Computed values

| Formula | System | Theory | Remark | Result |
|---|---|---|---|---|
| amorphous oxide with a metal composition of In:Ga:Zn = 1:2:1 | O atom (bonded to 3 Ga; 2.68 Å from the defect) at an O vacancy (charge 0; the missing O was bonded to 2 Ga and 1 Zn; nearest metals Zn at 1.6 Å, Ga at 1.6 Å, Ga at 1.6 Å, Ga at 3.1 Å and Ga at 3.3 Å) | HSE06 on r2SCAN geometries | such values missed their lab check; a learned potential made the glass | electric quadrupole coupling constant C_Q of the O-17 nucleus 6.72 MHz |
| bare W(110) | C atom (in C8H13Pt; bonded to H, 2 C and Pt) of reacted Pt(MeCp)Me3 (split into C8H13Pt (on W) and CH3 (on W)), coverage 0.88 per nm² | r2SCAN on r2SCAN+rVV10 geometries | other products may be lower | ground-state Bader charge of C -0.06 e; Bader atomic charge q(C) in the core-hole final state, hole charge counted -1.23 e; screening electrons gained by the adsorbate with the core hole (Bader count, which overstates charge transfer) 0.87 |
| (101)-oriented α-cristobalite SiO2 with surface concentrations of 2.4 × 10¹⁴ OSi(CH3)3/cm² and 2.4 × 10¹⁴ OH/cm² | O atom (in a molecule with no bond to the surface; bonded to H and C; donating an H bond to O) of intact adsorbed acetylacetone (enol), coverage 0.61 per nm² | r2SCAN ΔSCF on r2SCAN+rVV10 geometries | its lab check passed, but had no case like this; one of several forms of this termination; at best metastable, as a reacted form is lower | EB(O 1s) (adsorbate-free surface E_vac = 0, calibrated to one experimental line) 538.48 eV; O 1s chemical shift referenced to the substrate's own O 1s line 1.22 eV; initial-state contribution to the O 1s core-level shift relative to the substrate peak 1.33 eV; O 1s XPS shift due to final-state effects, measured from the substrate's own peak -0.11 eV |
| gaseous TiF2(OH) | name: difluoro(hydroxo)titanium | B2GP-PLYP-D3(BJ)//ωB97X-D3(BJ) | not checked against measurements | vertical ionization energy 8.89 eV; adiabatic ionization energy 8.58 eV; vertical electron affinity 0.48 eV; EA (adiabatic) 0.58 eV; vertical detachment energy of the anion 0.97 eV |
| gaseous CuCl(PH3) | name: chloro(phosphine)copper | ωB97X-D3(BJ) | - | copper–chlorine distance 2.099 Å; copper–phosphorus distance 2.168 Å; bond angle ∠(Cl–Cu–P) 180 deg |
| wurtzite gallium mononitride | vacancy–boron defect pair (V(Ga)–B(Ga)), net spin 1 μB at charge +2 and 0 μB at charge +1, in a metastable form at charge +1 | DD-r2SCAN | the same atoms are lower as another defect; the spin is unsure; may be a broken-symmetry spin state | E(2+/1+) - E_VBM 0.86 eV; E_CBM - E(2+/1+) 2.83 eV |
| substitutional Pt on one Si site 0.6 Å below the Si-terminated C54-TiSi2(111) surface | axes a < b < c | BEEF-vdW on rescaled rev-vdW-DF2 geometries | the same calculation in rev-vdW-DF2 missed its lab check on pure metals; the clean surface is partly reconstructed; metastable, as a structure with a displaced host atom lies lower | ΔE_sub (Pt from Pt(s), Si to Si(s)) 0.15 eV; energy of the impurity at this site relative to the same kind of site 4.4 Å deep (negative means more stable here) -0.27 eV |
| H/Si(110) (1 H on each first-layer Si) | reaction Si-H* + SiHCl3 → Si-SiHCl2* + HCl, 1.25 nm² cell, gas at 10 Pa | transition-state theory on r2SCAN+rVV10 | this method missed its lab check on sticking probabilities; with estimated vibrations | base-10 logarithm of the Arrhenius A factor for reaction from the adsorbed precursor state in s⁻¹ at 250 °C 11.9; lg(k/s⁻¹) for the reaction starting from the adsorbed state, 250 °C -12.1 |